Computed values

With r²SCAN, we obtain for TiRuO4 in Cmmm a formation energy of -2.20 eV per atom. With GGA-PBEsol, we obtain for rhombohedral Nb2FeC in #166 a shear modulus of 83 GPa and a Young's modulus of 217 GPa. With r²SCAN, we obtain for YMn2GaGe in I4mm a magnetic moment of 0.00 μB per atom. Calculations on monoclinic Ba5CuC2O2 in #12 with r²SCAN yield a formation energy of -1.08 eV per atom. With the RPA on two polymorphs, we obtain for tetragonal La2MoO6 in #121 a correction by the RPA to the energy above the start of 0.0 meV per atom, an energy above the start by the RPA of 0.0 meV per atom and a lowering by the RPA of the energy above the start of 0.0 meV per atom. With HSE, we obtain for hexagonal Al2W3N6 in #182 a calculated least direct gap of 1.94 eV. Calculations on orthorhombic bismuth indate in #62 with r²SCAN yield a bulk modulus of 148 GPa. With r²SCAN, we obtain for the (1 3 0) surface plane of orthorhombic molybdenum monoboride a surface energy of 2.77 J/m². Calculations on Ba4MnFeWSbO12 in P42mc with r²SCAN yield a bulk modulus of 123 GPa. With r²SCAN+rVV10, we obtain for orthorhombic Mg3O2S in #59 a calculated least direct gap of 3.08 eV. Calculations on monoclinic MgZn2O2(CO3) in #8 (no spin) with r²SCAN+rVV10 yield a calculated band gap of 2.69 eV. With r²SCAN, we obtain for tetragonal CaIr2O5 in #123 a largest atomic moment of 0.47 μB, a magnetisation of 0.00 T, a size of the spin polarisation at Fermi level of 0.00 % and a lead of parallel spins over the best other order of -8 meV per magnetic atom.